crystal & space group & case & theory & remark & result \\
\hline
Zr4N5 & I4/m & (100) surface, 10.8 Å film & r2SCAN & - & mean distance to the nearest neighbour 2.104 Å; distance between the film's outermost nuclei 10.13 Å; shortest distance between two atoms 1.977 Å \\
YMnPdSi2 & - & (100) film, about 8 Å thick, with Re for the outermost Mn & r2SCAN & - & magnetic moment 0.3 μB/atom \\
AlBaGa$_2$Zn & I-4m2 & Ar$_{\mathrm{i}}^{×}$, 25-atom host supercell, chemical potentials taken from the elemental phases & SOGGA & doubtful: it includes the strain energy of another functional's geometry & formation energy 4.3 eV \\
Cd$_4$HgS$_3$Te$_2$ (010) & Cm & slab thickness = 8.6 Å & r2SCAN & - & calculated smallest direct gap 1.761 eV \\